Sn2S2SeTe [P3m1]
functional: rVV10
DOS near E_F (about ±0.2 eV): 0.296 states/eV per atom